{"compound": "Bi1 Cs1 F6 K2", "space_group": "#146", "method": "DFT (PBEsol)", "average ε∞": 2.282, "n_avg (long-wavelength limit, mean over directions)": 1.511, "signed birefringence (nε − nω)": -0.014}